Crystal, Space group, Case, Functional, Magnetization M [μB/atom]
Na2Fe2OSe2, "I4/mmm, #139", ↑↓↑↓ spin order, HSE06, 0.00